Relaxed structures from a DFT study of a Si vacancy near the interface of SiO2 on Si0.75Ge0.25(001) strained to Si

They can include metastable forms and reference structures, such as a clean host or a free molecule. Learned potentials proposed many of the starting structures, and made any amorphous part.

A periodic cell (Ge20H6O69Si112, charge -1, net moment 1 μB), relaxed in r2SCAN:
207
Lattice="10.8886 0 0 0 10.8886 0 0.5327 0.1803 30.2467" pbc="T T T"
O 2.846 8.171 0.17
O 8.353 2.682 0.272
Si 1.69 7.075 0.628
Si 4.453 4.092 0.67
Si 3.969 9.29 0.658
Si 1.324 1.258 0.757
Si 7.278 1.537 0.798
Si 7.504 7.34 0.812
Si 9.193 9.081 0.796
Si 9.466 3.751 0.869
Si 2.851 5.389 1.868
Si 8.355 5.476 2.036
Si 0.149 8.177 2.02
Si 5.621 8.177 1.969
Si 2.868 10.892 2.015
Si 5.72 2.737 2.1
Si 8.317 10.821 2.132
Si 0.064 2.576 2.209
Si 1.536 4.038 3.332
Si 4.245 6.749 3.286
Si 4.266 1.359 3.38
Si 9.73 6.787 3.418
Si 1.541 9.517 3.41
Si 7.039 4.078 3.484
Si 6.884 9.52 3.45
Si 9.637 1.247 3.557
Si 2.912 2.73 4.73
Si 2.972 8.151 4.734
Ge 0.175 5.38 4.772
Ge 5.567 5.425 4.774
Si 8.325 8.165 4.764
Si 8.324 2.643 4.897
Ge 0.16 10.798 4.863
Ge 5.556 10.858 4.87
Ge 1.593 6.79 6.127
Ge 1.56 1.367 6.167
Si 4.234 4.037 6.171
Si 9.695 4.026 6.188
Ge 6.937 6.84 6.197
Si 9.65 9.47 6.229
Si 4.299 9.43 6.295
Ge 6.998 1.22 6.371
Si 2.904 5.417 7.546
Si 8.325 5.411 7.5
Si 0.17 8.124 7.498
Si 2.886 10.843 7.546
Si 0.16 2.713 7.562
Si 5.587 2.713 7.572
Si 5.76 8.208 7.805
Si 8.358 10.631 7.846
Si 9.544 6.924 8.807
Si 4.184 1.38 8.879
Si 9.672 1.37 8.911
Si 1.481 4.115 8.88
Si 6.956 4.092 8.897
Si 4.217 6.822 8.894
Si 1.48 9.514 8.884
Si 7.984 8.622 9.618
Ge 10.915 5.499 10.226
Ge 5.546 10.876 10.249
Si 8.302 2.748 10.27
Si 2.862 2.777 10.27
Ge 5.576 5.458 10.285
Si 2.851 8.2 10.253
Ge 11.009 10.88 10.299
Ge 6.998 7.05 11.446
Si 9.424 9.498 11.424
Ge 1.461 6.836 11.637
Ge 1.517 1.415 11.67
Ge 6.854 1.444 11.671
Si 4.2 4.107 11.674
Si 9.613 4.123 11.663
Si 4.131 9.601 11.659
Si 10.813 8.17 12.873
Si 5.541 8.259 12.923
Si 8.201 10.848 12.921
Si 11 2.771 13.008
Si 2.869 5.473 13.028
Si 8.265 5.561 12.956
Si 5.497 2.819 13.139
Si 2.822 10.946 13.114
Si 9.568 1.327 14.194
Si 1.328 9.474 14.223
Si 4.238 6.932 14.311
Si 1.523 4.094 14.368
Si 6.943 4.225 14.406
Si 9.591 6.856 14.415
Si 6.842 9.562 14.367
Si 4.151 1.451 14.541
Si 10.85 10.795 15.54
Si 8.321 2.71 15.615
Si 2.743 8.206 15.61
Ge 11.036 5.459 15.741
Ge 5.727 5.78 15.794
Si 8.226 8.26 15.756
Si 2.984 3.011 15.916
Ge 5.544 10.936 15.867
O 1.029 0.903 16.292
Si 10.024 3.658 16.907
Si 4.166 4.65 17.04
Si 1.766 6.623 17.04
Si 3.905 9.63 17.044
Si 9.366 9.804 17.045
Si 7.253 1.217 17.086
Si 0.756 2.05 17.403
O 2.263 2.669 17.415
Ge 6.899 7.218 17.458
O 2.979 5.66 17.59
O 8.336 10.974 17.603
H 2.991 10.56 17.766
O 4.964 4.048 18.334
H 9.588 4.029 18.267
O 6.754 2.07 18.392
O 1.059 7.274 18.36
O 9.94 9.024 18.382
Si 5.293 8.585 18.573
O 11.152 1.288 18.749
Si 6.273 3.459 19.066
O 7.505 4.521 19.126
O 9.557 6.464 19.146
Si 10.594 7.723 19.105
Si 7.975 6.075 19.344
O 5.887 9.883 19.422
O 4.74 7.554 19.746
Si 10.89 1.282 20.335
O 5.813 3.147 20.573
O 11.028 8.172 20.602
O 9.305 1.22 20.722
O 0.647 2.636 20.908
O 7.744 6.358 20.95
Si 5.615 10.435 20.923
O 0.673 10.813 20.933
O 4.626 0.82 20.998
O 3.239 2.998 21.251
Si 4.703 2.375 21.445
Si 4.562 7.691 21.353
O 7.017 10.918 21.544
O 1.577 4.994 21.647
Si 10.914 9.464 21.563
O 3.043 7.282 21.726
Si 8.572 0.27 21.824
Si 1.762 3.373 21.801
O 4.92 9.225 21.761
O 9.332 9.729 21.821
O 5.528 6.705 22.191
Si 7.025 6.136 22.39
Si 2.33 6.096 22.561
O 6.992 4.574 22.851
O 5.22 2.548 22.974
O 0.768 9.182 22.963
O 8.724 0.946 23.277
O 1.502 2.851 23.306
O 3.466 5.263 23.362
O 7.73 6.973 23.59
O 1.341 6.727 23.664
Si 6.214 3.516 23.814
H 1.967 3.25 24.049
Si 0.668 8.108 24.162
O 10.026 7.795 24.497
Si 8.091 1.211 24.732
O 7.216 2.573 24.661
O 5.349 4.369 24.887
Si 3.926 5.121 24.895
Si 8.596 7.234 24.933
O 7.181 10.813 25.169
O 1.392 8.689 25.465
O 2.765 4.2 25.564
O 4.058 6.574 25.575
O 9.328 1.447 25.748
O 8.763 5.831 25.744
O 7.948 8.368 25.902
O 5.434 8.836 25.984
H 2.867 10.624 26.142
Si 6.883 9.562 26.172
O 0.775 2.682 26.411
Si 4.54 7.66 26.678
Si 2.152 9.457 26.668
Si 10.163 2.235 26.883
Si 2.05 3.564 26.872
O 9.369 3.617 27.212
Si 8.989 5.2 27.223
O 3.229 8.391 27.291
O 3.134 2.621 27.606
O 5.303 4.152 27.664
O 6.947 10.182 27.672
O 1.637 4.784 27.835
O 5.391 6.832 27.791
O 1.07 9.955 27.764
O 10.2 6.032 27.938
O 5.39 1.439 27.983
O 7.61 5.379 28.038
O 10.342 1.184 28.111
Si 4.593 2.816 28.274
Si 6.033 5.445 28.348
Si 6.171 0.229 28.748
Si 0.59 5.531 28.815
Si 11.039 10.774 28.817
O 1.394 6.73 29.538
O 9.952 9.754 29.461
H 7.771 7.281 29.619
O 5.119 10.185 29.553
O 7.237 0.933 29.725
O 4.472 3.105 29.861
O 10.916 4.451 29.865
O 5.806 5.347 29.954
O 1.033 0.363 30.073
H 2.409 2.423 30.07

A periodic cell (Ge20H6O69Si112, charge -1, net moment 1 μB), relaxed in r2SCAN:
207
Lattice="10.8886 0 0 0 10.8886 0 0.5327 0.1803 30.2467" pbc="T T T"
O 2.831 8.239 0.167
O 8.34 2.753 0.266
Si 1.675 7.143 0.622
Si 1.304 1.341 0.734
Si 4.433 4.162 0.663
Si 3.951 9.362 0.652
Si 7.267 1.61 0.796
Si 7.482 7.444 0.792
Si 9.174 9.172 0.797
Si 9.452 3.826 0.862
Si 2.839 5.462 1.877
Si 2.844 0.09 1.99
Si 8.345 5.581 1.994
Si 0.123 8.249 1.999
Si 5.601 8.259 1.971
Si 5.71 2.824 2.089
Si 8.314 0.032 2.15
Si 0.054 2.654 2.205
Si 4.234 1.454 3.348
Si 1.518 4.115 3.345
Si 4.231 6.83 3.295
Si 7.025 4.216 3.433
Si 9.725 6.853 3.412
Si 1.49 9.608 3.37
Si 6.874 9.603 3.443
Si 9.623 1.369 3.588
Si 2.896 2.807 4.738
Si 2.891 8.228 4.684
Si 8.319 8.234 4.746
Ge 5.532 0.083 4.818
Ge 0.165 5.457 4.802
Ge 5.567 5.508 4.79
Si 8.339 2.876 4.865
Ge 0.139 10.874 4.866
Ge 1.528 1.451 6.174
Ge 6.95 1.48 6.202
Si 4.217 4.125 6.184
Ge 1.567 6.876 6.164
Ge 6.979 6.9 6.208
Si 9.639 9.52 6.221
Si 4.174 9.56 6.164
Si 9.679 4.201 6.305
Si 5.589 2.833 7.592
Si 11.015 2.761 7.598
Si 2.902 5.486 7.579
Si 0.154 8.204 7.569
Si 5.561 8.254 7.562
Si 2.863 10.931 7.552
Si 8.303 10.929 7.56
Si 8.368 5.643 7.718
Si 4.203 1.438 8.875
Si 9.666 1.358 8.948
Si 1.524 4.105 8.907
Si 4.253 6.863 8.949
Si 1.504 9.57 8.904
Si 6.939 9.586 8.9
Si 7 4.164 8.95
Si 9.697 7.12 9.156
Si 8.314 2.744 10.3
Si 2.879 2.755 10.299
Ge 10.998 5.44 10.298
Si 2.85 8.206 10.284
Ge 10.849 10.683 10.344
Ge 5.512 10.914 10.276
Ge 5.704 5.571 10.363
Si 9.238 8.844 11.256
Ge 1.48 1.295 11.623
Ge 6.917 1.369 11.697
Si 4.285 4.091 11.675
Si 9.651 4.063 11.719
Ge 1.556 6.753 11.701
Ge 7.223 7.062 11.687
Si 4.175 9.542 11.698
Si 8.215 10.571 12.776
Si 10.825 8.011 12.9
Si 11.024 2.653 13.014
Si 5.56 8.178 13
Si 5.535 2.737 13.142
Si 2.937 5.374 13.08
Si 8.295 5.413 13.099
Si 2.818 10.868 13.108
Si 9.584 1.11 14.085
Si 1.336 9.362 14.215
Si 1.544 3.995 14.383
Si 4.268 6.838 14.373
Si 6.866 9.493 14.403
Si 4.16 1.379 14.53
Si 6.97 4.074 14.481
Si 9.64 6.729 14.497
Si 10.863 10.679 15.533
Si 8.361 2.5 15.558
Si 2.737 8.1 15.636
Ge 11.075 5.339 15.807
Ge 5.771 5.681 15.843
Si 8.255 8.171 15.779
Si 3.014 2.93 15.926
Ge 5.557 10.878 15.879
O 1.035 0.816 16.256
Si 10.026 3.505 16.874
Si 3.904 9.56 17.028
Si 7.292 1.111 17.106
Si 4.197 4.558 17.077
Si 1.793 6.519 17.101
Si 9.393 9.706 17.066
Si 0.78 1.941 17.393
O 2.287 2.559 17.413
Ge 6.917 7.157 17.49
O 3.021 5.571 17.641
O 8.347 10.853 17.643
H 2.997 10.491 17.76
H 9.483 3.844 18.204
O 6.835 2.018 18.391
O 4.992 3.941 18.367
O 1.1 7.174 18.428
O 9.989 8.936 18.399
Si 5.29 8.537 18.569
O 11.199 1.177 18.745
Si 6.321 3.383 19.087
Si 10.626 7.642 19.146
O 7.527 4.473 19.171
O 9.588 6.383 19.178
Si 7.998 6.027 19.372
O 5.863 9.845 19.419
O 4.713 7.519 19.739
Si 10.927 1.215 20.328
O 5.873 3.047 20.592
O 11.029 8.114 20.647
O 9.339 1.168 20.706
O 0.689 2.576 20.884
Si 5.621 10.387 20.928
O 4.629 0.766 21.046
O 7.761 6.347 20.971
O 0.703 10.755 20.953
O 3.276 2.978 21.23
Si 4.546 7.651 21.346
Si 4.725 2.329 21.46
O 7.039 10.865 21.519
O 1.585 4.951 21.636
Si 10.931 9.419 21.593
O 3.022 7.262 21.727
Si 8.588 0.242 21.816
Si 1.793 3.331 21.779
O 4.938 9.171 21.769
O 9.355 9.706 21.864
O 5.504 6.642 22.162
Si 7.011 6.118 22.392
Si 2.316 6.065 22.553
O 7 4.557 22.851
O 5.216 2.537 22.995
O 0.79 9.149 22.994
O 8.708 0.967 23.251
O 1.544 2.803 23.286
O 3.464 5.252 23.355
O 7.659 6.978 23.61
O 1.317 6.678 23.662
Si 6.213 3.515 23.82
H 1.99 3.225 24.027
Si 0.645 8.056 24.17
O 9.989 7.761 24.449
Si 8.105 1.232 24.716
O 7.218 2.584 24.676
O 5.354 4.383 24.886
Si 3.935 5.145 24.886
Si 8.559 7.239 24.93
O 7.208 10.832 25.167
O 4.077 6.609 25.544
O 1.325 8.601 25.514
O 2.771 4.243 25.572
O 9.357 1.483 25.711
O 8.723 5.842 25.749
O 7.95 8.389 25.908
O 5.439 8.881 25.975
H 2.791 10.594 26.044
Si 6.893 9.592 26.173
O 0.777 2.737 26.408
Si 2.116 9.441 26.649
Si 4.546 7.696 26.654
Si 10.167 2.274 26.862
Si 2.055 3.609 26.875
O 9.356 3.642 27.208
Si 8.98 5.225 27.227
O 3.232 8.417 27.273
O 3.137 2.658 27.604
O 5.307 4.198 27.664
O 6.948 10.225 27.67
O 1.653 4.827 27.846
O 5.406 6.875 27.764
O 1.072 9.978 27.766
O 10.205 6.062 27.914
O 5.399 1.492 27.989
O 10.343 1.219 28.084
O 7.619 5.411 28.071
Si 4.593 2.865 28.275
Si 6.035 5.493 28.345
Si 6.176 0.277 28.746
Si 0.592 5.58 28.805
Si 11.041 10.82 28.802
O 1.386 6.786 29.531
O 9.942 9.823 29.46
O 5.117 10.238 29.547
H 7.743 7.394 29.598
O 7.238 0.977 29.734
O 4.46 3.165 29.86
O 10.912 4.507 29.859
O 5.779 5.42 29.948
H 2.372 2.517 30.048
O 1.032 0.43 30.053

A periodic cell (Ge20H6O69Si112), relaxed in r2SCAN:
207
Lattice="10.8886 0 0 0 10.8886 0 0.5327 0.1803 30.2467" pbc="T T T"
O 2.828 8.18 0.188
O 8.346 2.68 0.287
Si 1.679 7.079 0.641
Si 1.282 1.269 0.742
Si 4.42 4.115 0.666
Si 3.947 9.301 0.671
Si 7.262 1.542 0.801
Si 7.437 7.37 0.808
Si 9.143 9.09 0.778
Si 9.454 3.762 0.866
Si 2.853 5.415 1.92
Si 2.823 0.019 1.998
Si 8.329 5.515 1.99
Si 0.099 8.176 1.992
Si 5.57 8.192 2.022
Si 5.694 2.76 2.076
Si 8.3 10.826 2.143
Si 0.059 2.606 2.222
Si 4.218 1.394 3.333
Si 1.508 4.081 3.366
Si 7.006 4.151 3.42
Si 4.21 6.772 3.391
Si 9.704 6.791 3.413
Si 1.475 9.519 3.372
Si 6.865 9.527 3.468
Si 9.622 1.265 3.558
Si 2.897 2.763 4.723
Si 8.309 2.758 4.794
Ge 0.132 5.412 4.826
Si 2.793 8.145 4.777
Si 8.325 8.167 4.781
Ge 5.498 10.897 4.804
Ge 5.628 5.456 4.852
Ge 0.143 10.793 4.862
Ge 1.566 1.354 6.133
Ge 6.891 1.445 6.159
Si 9.671 4.027 6.222
Si 4.178 4.111 6.17
Si 4.179 9.464 6.164
Si 9.607 9.498 6.246
Ge 7.122 6.791 6.328
Ge 1.346 6.875 6.334
Si 8.269 0.061 7.51
Si 0.163 2.663 7.523
Si 5.528 2.779 7.547
Si 2.869 10.848 7.534
Si 2.836 5.468 7.558
Si 5.595 8.169 7.55
Si 8.555 5.367 7.808
Si 10.723 8.209 7.869
Si 4.189 1.379 8.85
Si 9.643 1.372 8.911
Si 1.482 4.054 8.851
Si 6.964 4.051 8.902
Si 4.21 6.831 8.909
Si 1.462 9.546 8.896
Si 6.976 9.547 8.857
Ge 10.688 5.384 9.942
Si 8.63 8.21 9.92
Si 2.815 8.186 10.246
Si 8.267 2.696 10.299
Si 2.894 2.765 10.259
Ge 5.622 5.461 10.262
Ge 5.53 10.888 10.255
Ge 11.04 10.923 10.309
Ge 1.338 6.744 11.466
Ge 7.17 6.888 11.482
Si 9.636 4.051 11.635
Si 4.166 9.536 11.643
Si 9.629 9.503 11.588
Ge 1.58 1.407 11.68
Ge 6.862 1.389 11.704
Si 4.238 4.101 11.651
Si 2.836 5.447 12.935
Si 10.935 8.101 12.939
Si 5.652 8.224 12.866
Si 11.059 2.749 13.002
Si 8.349 5.449 13.017
Si 8.226 10.811 12.952
Si 5.522 2.795 13.136
Si 2.882 10.895 13.106
Si 9.621 1.299 14.188
Si 4.284 6.885 14.224
Si 1.432 9.417 14.256
Si 1.563 4.081 14.36
Si 6.983 4.155 14.436
Si 9.651 6.803 14.443
Si 6.891 9.506 14.384
Si 4.188 1.416 14.533
Si 10.903 10.747 15.527
Si 8.378 2.663 15.634
Si 2.847 8.148 15.612
Ge 11.093 5.422 15.771
Ge 5.75 5.746 15.761
Si 8.27 8.201 15.768
Si 3.024 2.976 15.905
Ge 5.59 10.906 15.861
O 1.067 0.866 16.283
Si 10.078 3.621 16.924
Si 4.214 4.607 17.031
Si 3.966 9.595 17.044
Si 9.416 9.755 17.038
Si 7.309 1.173 17.095
Si 1.831 6.581 17.057
Si 0.801 2.004 17.407
O 2.305 2.631 17.398
Ge 6.929 7.173 17.46
O 3.034 5.609 17.605
O 8.384 10.921 17.591
H 3.015 10.518 17.723
O 5.043 4.001 18.296
H 9.638 3.988 18.282
O 6.817 2.025 18.398
O 1.118 7.246 18.363
O 10.003 8.987 18.367
Si 5.341 8.566 18.586
O 11.197 1.241 18.747
Si 6.335 3.42 19.065
O 7.568 4.482 19.123
O 9.601 6.441 19.144
Si 10.649 7.694 19.112
Si 8.023 6.037 19.352
O 5.936 9.865 19.422
O 4.768 7.54 19.744
Si 10.927 1.263 20.338
O 5.853 3.126 20.564
O 11.07 8.156 20.604
O 9.34 1.208 20.718
O 0.682 2.628 20.881
O 7.77 6.335 20.945
Si 5.644 10.43 20.92
O 0.706 10.797 20.945
O 4.652 0.812 20.975
O 3.269 3.003 21.21
Si 4.725 2.367 21.429
Si 4.583 7.686 21.355
O 7.043 10.92 21.539
O 1.599 4.99 21.64
Si 10.939 9.449 21.569
O 3.063 7.278 21.721
Si 8.601 0.258 21.819
Si 1.796 3.369 21.78
O 4.942 9.221 21.751
O 9.352 9.712 21.8
O 5.554 6.704 22.186
Si 7.047 6.126 22.39
Si 2.347 6.094 22.559
O 7 4.566 22.848
O 5.223 2.546 22.961
O 0.772 9.17 22.978
O 8.751 0.923 23.277
O 1.548 2.826 23.279
O 3.487 5.263 23.355
O 7.755 6.963 23.587
O 1.359 6.723 23.666
Si 6.218 3.508 23.808
H 1.995 3.235 24.028
Si 0.678 8.096 24.177
O 10.041 7.774 24.523
O 7.222 2.56 24.643
Si 8.098 1.201 24.722
O 5.355 4.356 24.887
Si 3.935 5.116 24.891
Si 8.601 7.228 24.944
O 7.184 10.808 25.163
O 1.397 8.684 25.482
O 2.764 4.198 25.551
O 4.06 6.565 25.579
O 9.325 1.447 25.746
O 8.747 5.829 25.766
O 7.945 8.367 25.902
O 5.43 8.836 25.978
Si 6.879 9.562 26.166
H 2.853 10.631 26.173
O 0.767 2.683 26.397
Si 4.54 7.66 26.675
Si 2.149 9.453 26.689
Si 10.159 2.236 26.876
Si 2.044 3.564 26.854
O 9.368 3.616 27.225
Si 8.983 5.198 27.242
O 3.234 8.388 27.302
O 3.126 2.621 27.592
O 5.303 4.15 27.676
O 6.93 10.19 27.667
O 1.631 4.78 27.824
O 5.4 6.836 27.786
O 1.073 9.94 27.802
O 5.37 1.445 28.027
O 10.194 6.03 27.96
O 10.342 1.184 28.104
O 7.612 5.372 28.074
Si 4.571 2.826 28.282
Si 6.029 5.45 28.352
Si 6.165 0.226 28.756
Si 0.593 5.518 28.815
Si 11.012 10.769 28.819
O 9.905 9.755 29.447
O 1.413 6.7 29.554
H 7.664 7.334 29.622
O 5.131 10.173 29.578
O 7.239 0.923 29.735
O 4.406 3.143 29.865
O 10.923 4.436 29.87
H 2.36 2.4 30.019
O 5.775 5.369 29.96
O 0.952 0.359 30.117

A periodic cell (Ge20H6O69Si112), relaxed in r2SCAN:
207
Lattice="10.8886 0 0 0 10.8886 0 0.5327 0.1803 30.2467" pbc="T T T"
O 2.822 8.207 0.15
O 8.335 2.719 0.245
Si 4.413 4.126 0.633
Si 1.663 7.111 0.589
Si 3.944 9.329 0.623
Si 1.289 1.293 0.705
Si 9.152 9.117 0.75
Si 7.257 1.575 0.758
Si 9.45 3.791 0.829
Si 7.462 7.391 0.761
Si 2.819 5.425 1.84
Si 5.588 8.217 1.941
Si 2.837 0.052 1.962
Si 5.691 2.78 2.049
Si 8.333 5.536 1.965
Si 0.106 8.211 1.967
Si 8.296 10.863 2.098
Si 0.054 2.622 2.171
Si 4.208 6.786 3.249
Si 4.219 1.419 3.32
Si 1.512 4.078 3.313
Si 1.484 9.566 3.334
Si 7.009 4.161 3.389
Si 9.714 6.811 3.379
Si 6.854 9.566 3.411
Si 9.621 1.296 3.514
Si 2.882 2.77 4.718
Ge 5.532 5.45 4.726
Si 2.882 8.184 4.651
Si 8.303 8.196 4.706
Ge 5.505 0.044 4.795
Si 8.321 2.776 4.781
Ge 0.16 5.412 4.768
Ge 0.142 10.841 4.822
Ge 1.561 6.832 6.133
Ge 6.938 6.836 6.12
Si 4.153 9.521 6.145
Ge 1.525 1.404 6.158
Ge 6.925 1.441 6.175
Si 4.199 4.091 6.16
Si 9.683 4.063 6.191
Si 9.631 9.5 6.16
Si 8.314 5.461 7.516
Si 5.571 8.21 7.518
Si 10.997 8.155 7.512
Si 8.295 10.889 7.519
Si 11.015 2.713 7.589
Si 5.559 2.789 7.576
Si 2.9 5.462 7.569
Si 2.829 10.873 7.559
Si 9.62 1.335 8.935
Si 4.211 1.368 8.867
Si 1.502 4.098 8.893
Si 6.977 4.13 8.92
Si 4.253 6.863 8.931
Si 9.531 6.943 8.854
Si 7.061 9.428 8.851
Si 1.442 9.497 8.905
Ge 5.61 10.832 10.249
Si 2.89 2.742 10.299
Si 8.301 2.747 10.3
Ge 10.92 5.494 10.254
Ge 5.766 5.631 10.335
Si 2.85 8.203 10.283
Ge 10.806 10.67 10.333
Ge 1.457 1.292 11.649
Ge 6.893 1.398 11.703
Si 4.302 4.147 11.671
Si 9.65 4.085 11.703
Ge 1.499 6.793 11.675
Si 9.249 9.117 11.691
Si 4.185 9.564 11.68
Ge 7.319 7.169 11.752
Si 11.034 2.706 13.024
Si 10.887 8.056 13.03
Si 5.59 8.267 13.022
Si 8.175 10.767 13.004
Si 5.539 2.792 13.15
Si 2.923 5.431 13.055
Si 8.364 5.464 13.125
Si 2.847 10.898 13.116
Si 9.609 1.252 14.214
Si 1.398 9.419 14.287
Si 1.561 4.043 14.387
Si 4.29 6.879 14.358
Si 4.169 1.428 14.544
Si 6.98 4.143 14.489
Si 6.836 9.555 14.507
Si 9.671 6.763 14.574
Si 10.895 10.738 15.577
Si 8.37 2.625 15.663
Si 2.797 8.143 15.673
Ge 11.114 5.366 15.849
Ge 5.777 5.735 15.847
Si 8.264 8.214 15.826
Si 3.023 2.977 15.936
Ge 5.531 10.947 15.954
O 1.079 0.868 16.29
Si 10.067 3.57 16.971
Si 4.216 4.598 17.085
Si 1.829 6.561 17.125
Si 3.909 9.603 17.1
Si 9.414 9.756 17.099
Si 7.293 1.171 17.155
Si 0.814 1.98 17.44
O 2.314 2.618 17.433
Ge 6.927 7.185 17.515
O 8.364 10.91 17.644
O 3.052 5.612 17.667
H 2.957 10.484 17.832
H 9.605 3.936 18.322
O 5.027 3.967 18.349
O 1.112 7.228 18.426
O 10.003 8.986 18.426
O 6.843 2.03 18.466
Si 5.315 8.566 18.608
O 0.34 1.184 18.767
Si 6.334 3.419 19.118
O 7.552 4.496 19.165
O 9.598 6.431 19.183
Si 10.642 7.685 19.166
Si 8.016 6.049 19.389
O 5.908 9.867 19.444
O 4.74 7.54 19.763
Si 10.937 1.236 20.353
O 5.856 3.126 20.618
O 9.345 1.18 20.71
O 11.056 8.144 20.662
O 0.68 2.614 20.88
Si 5.638 10.42 20.949
O 4.654 0.806 21.024
O 7.762 6.356 20.978
O 0.717 10.785 20.988
O 3.265 2.991 21.235
Si 4.56 7.681 21.372
Si 4.721 2.363 21.471
O 1.592 4.981 21.626
Si 10.945 9.443 21.62
O 7.049 10.894 21.551
O 3.036 7.286 21.737
Si 8.602 0.26 21.832
Si 1.785 3.361 21.783
O 4.938 9.209 21.78
O 9.364 9.72 21.87
O 5.521 6.679 22.19
Si 7.021 6.13 22.408
Si 2.329 6.083 22.554
O 7.002 4.569 22.865
O 5.212 2.55 23.005
O 0.794 9.163 23.02
O 8.735 0.983 23.264
O 1.521 2.834 23.285
O 3.477 5.256 23.344
O 7.696 6.989 23.605
O 1.336 6.688 23.668
Si 6.215 3.522 23.832
H 1.977 3.239 24.03
Si 0.664 8.061 24.191
O 10.016 7.752 24.489
Si 8.096 1.222 24.72
O 7.216 2.58 24.68
O 5.355 4.391 24.895
Si 3.927 5.135 24.881
Si 8.578 7.232 24.939
O 7.193 10.814 25.138
O 2.761 4.214 25.541
O 1.36 8.607 25.524
O 4.04 6.592 25.558
O 9.33 1.447 25.741
O 8.715 5.823 25.745
O 7.958 8.38 25.91
O 5.44 8.847 25.942
Si 6.885 9.574 26.145
H 2.814 10.607 26.07
O 0.762 2.708 26.384
Si 4.545 7.681 26.648
Si 2.141 9.447 26.662
Si 2.038 3.585 26.842
Si 10.159 2.25 26.866
O 9.357 3.623 27.211
Si 8.969 5.201 27.219
O 3.255 8.424 27.29
O 3.115 2.636 27.58
O 6.93 10.206 27.643
O 5.285 4.176 27.65
O 1.633 4.808 27.807
O 5.408 6.856 27.755
O 1.089 9.971 27.778
O 10.183 6.048 27.914
O 5.375 1.469 27.967
O 10.352 1.207 28.099
O 7.605 5.373 28.063
Si 4.569 2.841 28.25
Si 6.022 5.467 28.327
Si 6.159 0.255 28.714
Si 0.581 5.556 28.777
Si 11.024 10.787 28.797
O 9.917 9.77 29.417
O 1.38 6.761 29.501
O 5.108 10.215 29.528
H 7.712 7.338 29.572
O 7.227 0.955 29.696
O 4.426 3.135 29.839
O 10.919 4.479 29.84
O 5.764 5.389 29.934
H 2.346 2.427 29.971
O 0.97 0.362 30.098
